[HSE] Li2MgSnS4 [Pc]: theoretical band gap = 3.67 eV
[r²SCAN] MgNb4O8 [F-43m]: volume = 12.1 Å³ per atom
[revTPSS] Ni3B [Pnma]: theoretical band gap = 0.00 eV [experiment: band gap 0 eV (a metal, no gap)]
[r²SCAN] CaCO3 (12-32) [R3m] (remark: perhaps lowered by a distortion): surface energy = 0.69 J/m² [experiment: CaCO3 (R-3c): surface energy 0.23 J/m² (experimental)]
[r²SCAN] GeS2 [I-42d]: shear modulus = 16 GPa, Young's modulus = 40 GPa [experiment: GeS2 (amorphous): shear modulus 8.9 GPa, Young's modulus 20 GPa]
[r²SCAN+rVV10] ordered Tl3CdBr1.5Cl3.5 (001) [Pm]: surface energy = 0.24 J/m²
[r²SCAN] Ni5Cu12O [P-4m2] (remark: the magnetic order is undecided): net moment = 0.21 μB per atom
[HSE] Cu2CdGeSe2S2 [C2]: theoretical least direct gap = 1.24 eV, theoretical band gap with spin-orbit coupling = 1.21 eV
[r²SCAN+rVV10] Cs4AsO3 [P-3m1] (remark: the magnetic order is undecided): net moment = 0.06 μB per atom
[r²SCAN+rVV10] Sr3PtBO2N [P4/nmm]: net moment = 0.00 μB per atom
[r²SCAN+rVV10] Sr4Bi2Te [I-42d]: density = 5.86 g/cm³, energy above competing phases = -26 meV/atom, cohesive energy = 3.60 eV/atom
[r²SCAN] Ca3ZnO4 [P63mc]: energy of formation = -2.75 eV per atom
[r²SCAN] Pd5Bi [P-3m1]: net moment = 0.00 μB per atom
[r²SCAN] Ho2Pt [I4/mcm]: density = 11.74 g/cm³, energy above competing phases = 116 meV/atom, states at Fermi level = 1.00 per eV per atom
[r²SCAN+U] Cu2NiMn3O8 [C2/m]: density = 4.80 g/cm³, energy above competing phases = 96 meV/atom
[r²SCAN] Mo3C2 [Pnma]: energy of formation = -0.01 eV per atom [experiment: Mo3C2 (phase not stated): formation enthalpy -0.133 eV/atom]